DFT results

According to r2SCAN, a neutral nickel-on-silicon antisite defect (next to 3 Co and 1 Ni) in Hf2CoNiSi2 (#160) (24 atoms per supercell) has a mean outward displacement of first-shell atoms from the defect site of -0.056 angstrom and a largest atomic shift in the host crystal of 0.107 angstrom. According to r2SCAN, a neutral W vacancy (site 1 of 2) in Nb2W2MoC5 (P3m1) (40-atom cell) has a mean outward displacement of first-shell atoms from the defect site of 0.110 angstrom and a largest atomic shift in the host crystal of 0.124 angstrom.